Calculated properties

formula	symmetry	system	method	formation energy E$_f$ [eV]
Sc$_3$Ni$_8$In	P3m1, No. 156	neutral Sc vacancy (next to 12 Ni and 4 Sc), 36-atom cell, μ$_i$ = μ$_i$(pure element)	r²SCAN+rVV10	2.8